r2SCAN gives an O atom (bonded to 2 In and 2 Zn; 2.71 Å from the defect) at an O vacancy holding one H (charge +1; as H on metal; the missing O was bonded to 4 Zn; nearest metals Zn at 1.9 Å, Zn at 1.9 Å, Zn at 2.0 Å, Zn at 2.5 Å and Zn at 3.5 Å) in amorphous In-Zn-O with In:Zn = 1:2 (remark: such values missed their lab check; a learned potential made the glass) a NQCC C_Q for ¹⁷O of 2.69 MHz and an electric field gradient asymmetry parameter of 0.55.
HSE06 on r²SCAN geometries gives an O atom (bonded to 2 In and 1 Ga at 1.82 to 2.16 Å) in amorphous In-Ga-Zn oxide (In:Ga:Zn = 1:2:1) (defect-free, quenched sample 7) (remark: such values missed their lab check; a learned potential made the glass) a NQCC C_Q for ¹⁷O of 5.59 MHz.
r2SCAN gives an O atom (bonded to 2 Ga and 1 Zn; 2.77 Å from the defect) at interstitial H (charge +1; as a hydroxyl; nearest metals Ga at 2.5 Å, Ga at 2.6 Å, Ga at 2.6 Å, Ga at 2.7 Å and Ga at 3.3 Å) in amorphous Ga-Zn-O with Ga:Zn = 5:1 (remark: such values missed their lab check; a learned potential made the glass; includes a lasting rearrangement of the glass) a NQCC C_Q for ¹⁷O of -3.52 MHz and an electric field gradient asymmetry parameter of 0.62.
HSE06 on r²SCAN geometries predicts that an O atom (bonded to 2 In and 2 Ga; 3.69 Å from the defect) at interstitial H (charge -1; as H on metal; nearest metals In at 1.8 Å, In at 1.9 Å, Ga at 2.9 Å, Ga at 3.0 Å and Ga at 3.1 Å) in amorphous indium gallium zinc oxide with an atomic ratio of In:Ga:Zn = 3:2:1 (remark: such values missed their lab check; a learned potential made the glass; usually not the lowest form at this charge; includes a lasting rearrangement of the glass) has a NQCC C_Q for ¹⁷O of -2.91 MHz.
HSE06 on r²SCAN geometries gives an O atom (bonded to 2 In and 1 Ga at 1.88 to 2.09 Å) in amorphous In-Ga-O with In:Ga = 1:5 (defect-free, melt-quenched sample 3) (remark: such values missed their lab check; a learned potential made the glass) a NQCC C_Q for ¹⁷O of 6.42 MHz.
r2SCAN predicts that an O atom (bonded to 1 In and 2 Ga at 1.85 to 2.20 Å) in amorphous In-Ga-O with In:Ga = 1:1 (defect-free, melt-quenched sample 8) (remark: such values missed their lab check; a learned potential made the glass) has a NQCC C_Q for ¹⁷O of 5.64 MHz and an electric field gradient asymmetry parameter of 0.29.
r2SCAN predicts that an O atom (bonded to 1 Ga and 2 Zn; 3.96 Å from the defect) at an O vacancy (charge +2; the missing O was bonded to 4 Zn; nearest metals Zn at 2.1 Å, Zn at 2.4 Å, Zn at 2.6 Å, Zn at 3.0 Å and Ga at 3.2 Å) in amorphous Ga-Zn oxide (Ga:Zn = 1:5) (remark: such values missed their lab check; a learned potential made the glass; includes a lasting rearrangement of the glass) has a NQCC C_Q for ¹⁷O of 3.32 MHz and an electric field gradient asymmetry parameter of 0.66.
HSE06 on r²SCAN geometries predicts that an O atom (bonded to 1 In, 1 Ga and 2 Zn at 1.83 to 2.36 Å) in amorphous indium gallium zinc oxide with an atomic ratio of In:Ga:Zn = 1:1:2 (defect-free, melt-quenched sample 8) (remark: such values missed their lab check; a learned potential made the glass) has a NQCC C_Q for ¹⁷O of -2.02 MHz.
HSE06 on r²SCAN geometries predicts that an O atom (neighbours Ga at 1.83 Å (which has 4 O), Zn at 1.95 Å (4 O), Zn at 1.96 Å (4 O), Zn at 2.38 Å (4 O); 2.55 Å from the defect) at interstitial H (charge -1; as H on metal; nearest metals Zn at 1.7 Å, Zn at 1.8 Å, Zn at 1.9 Å, Zn at 2.6 Å and Zn at 3.3 Å) in amorphous Ga-Zn-O with Ga:Zn = 1:2 (remark: such values missed their lab check; a learned potential made the glass; usually not the lowest form at this charge) has a NQCC C_Q for ¹⁷O of -3.97 MHz and an electric field gradient asymmetry parameter of 0.50.
r2SCAN predicts that an O atom (bonded to 2 In and 1 Ga; 2.98 Å from the defect) at interstitial H (charge -1; as H on metal; nearest metals Ga at 1.5 Å, In at 2.5 Å, Ga at 2.6 Å, Ga at 3.1 Å and In at 3.4 Å) in amorphous In-Ga oxide (In:Ga = 2:1) (remark: such values missed their lab check; a learned potential made the glass; usually not the lowest form at this charge; includes a lasting rearrangement of the glass) has a NQCC C_Q for ¹⁷O of 5.09 MHz and an electric field gradient asymmetry parameter of 0.07.
HSE06 on r²SCAN geometries predicts that an O atom (bonded to 1 In and 2 Ga; 3.02 Å from the defect) at an O vacancy (charge +2; the missing O was bonded to 2 In, 1 Ga and 1 Zn; nearest metals Zn at 2.0 Å, Ga at 2.5 Å, In at 2.6 Å, In at 2.7 Å and Ga at 2.8 Å) in amorphous indium gallium zinc oxide with an atomic ratio of In:Ga:Zn = 2:1:2 (remark: such values missed their lab check; a learned potential made the glass) has a NQCC C_Q for ¹⁷O of 5.54 MHz.
HSE06 on r²SCAN geometries predicts that an O atom (bonded to 4 Zn; 3.88 Å from the defect) at interstitial H (charge -1; as a hydroxyl; nearest metals Zn at 2.4 Å, Zn at 2.4 Å, In at 2.6 Å, Zn at 2.7 Å and In at 2.9 Å) in amorphous In-Zn-O with In:Zn = 1:5 (remark: such values missed their lab check; a learned potential made the glass; it may ionize in a larger cell; metals trap two of the electrons, and in HSE06 such forms are almost never as stable as charge +1) has a NQCC C_Q for ¹⁷O of 2.07 MHz.